Computed values

PBEsol gives the (010) surface plane of CoTiP (space group Pnma) (7.0 Å thin film) a γ_surf of 3.01 J m-2.